First-principles data

According to DFT-PBEsol, Al substituting for Sn (site 1 of 2) in CdZnSn2O6 in R3 (1 in 8) has a net spin moment of the cell of 1 μB and a largest spin moment on one atom of 0.088 μB.